Computed values

organosilicate glass (SiCOH) in porous form (methyl:Si = 2:3, cell formula Si₂₇C₁₈O₄₅H₅₄), reaction Si-O + HCl → Si-Cl + H-O of one molecule with one Si-O bond, at one 1.63 Å bond picked for a low product, with the attacked Si bonded to 3 O and 1 C, and the leaving O to 2 Si at an angle of 151° to the bond, in the product by r²SCAN+rVV10 (remark: the glass is a bond-switching model) -> Bader charge of the attacked Si 3.08 e, Bader charge of the leaving O -1.48 e, Bader charge of the molecule's Cl -0.77 e, Bader charge of the transferred H 0.65 e